Computed values

Calculations on tetragonal CaFe<sub>2</sub>Si<sub>2</sub>(101) [I4/mmm] (7.2 Å film) with DFT-r2SCAN yield a density of states within about 0.2 eV of the Fermi energy of 0.396 states/eV per atom, a DOS spin polarization near E<sub>F</sub> of 15.40 % and a maximum local spin moment of 2.321 μB. With DFT-r2SCAN, we obtain for monoclinic ZnInAl<sub>10</sub> [C2/m] a reflectivity at 589 nm of 88.01 %, an index of refraction at 589 nm of 1.647, a k at 589 nm of 6.923, an index of refraction at 193 nm of 0.119 and a k at 193 nm of 2.230. With r²SCAN+D3(BJ), we obtain for a neutral Au vacancy (next to 6 Ag and 6 Au) in monoclinic Au<sub>5</sub>Ag<sub>6</sub>Ga [C2/m] (36-atom cell, from the pure elements) a defect formation energy of 0.97 eV. Calculations on Ti at the Mo position in scheelite-type CaMoO<sub>4</sub> (1 in 8) with DFT-PBEsol yield a ΔE<sub>sub</sub> of 2.27 eV. Calculations on a neutral In-on-Se antisite (next to 1 Ge and 3 In) in SnGeIn4Se8 [R3m] (28-atom cell, from the pure elements) with PET-OMat-S (machine-learned potential) yield a defect formation energy of 1.13 eV. Calculations on monoclinic MgPb<sub>4</sub>S<sub>4</sub>Se(010) [C2/m] (8.2 Å film) with DFT-HSE06 yield a conduction band minimum below the vacuum level of 2.97 eV. With BEEF-vdW, we obtain for orthorhombic Sr<sub>2</sub>IrAuIn<sub>4</sub>(010) [Amm2] (11.2 Å film) a density of states within about 0.2 eV of the Fermi energy of 0.676 states/eV per atom. With DFT-PBEsol, we obtain for Co5Al [P-62m] a unit cell dimension a of 4.299 Å, a c of 4.028 Å, a density ρ of 8.286 g/cc, a mean nearest-neighbour distance of 2.465 Å and a closest atom–atom distance of 2.460 Å. Calculations on a neutral H interstitial in MgPt2Zn2Ga2 [R-3m] (28-atom cell, from the pure elements) with DFT-PBEsol yield a defect formation energy of 0.59 eV. With DFT-r2SCAN, we obtain for monoclinic Sr<sub>2</sub>Ag<sub>2</sub>In(100) [C2/c] (5.1 Å film) a mean nearest-neighbour distance of 2.969 Å, a slab thickness d between the centres of the outermost atoms of 3.210 Å and a closest atom–atom distance of 2.885 Å. Calculations on rhombohedral MgZr<sub>3</sub>Rh<sub>4</sub>(11-20) [R-3m] (9.1 Å film) with DFT-HSE06 yield a computed electronic band gap of 0.00 eV. With BEEF-vdW, we obtain for the (100) surface of K2NaNbO4 [I-4] (14.3 Å film) (remark: doubtful: it includes the strain energy of another functional's geometry) a surface energy γ of 0.50 J m-2.